RPBE on r2SCAN+rVV10 geometries predicts that a shorted capacitor of polar (Pca21) HfO2 (001) between B-ended ZrB2(0001) electrodes (8 cation planes thick, AlB2-type ZrB2 strained to fit the film, abrupt single-domain model, polarization counted from cubic fluorite) (remark: the same calculation in HSE06 missed its lab check) has a hole Schottky barrier height with polarization pointing toward the interface of 1.40 eV.
spin-polarized r2SCAN+rVV10 on geometries relaxed without spin predicts that a shorted capacitor of polar (Pca21) ZrO2 (001) between Pd(111) electrodes (8 cation planes thick, fcc Pd strained to fit the film, abrupt single-domain model, polarization counted from cubic fluorite) (remark: the same calculation in HSE06 missed its lab check; the electrode is strained by up to 5.9%) has a hole Schottky barrier height with polarization pointing toward the interface of 1.57 eV.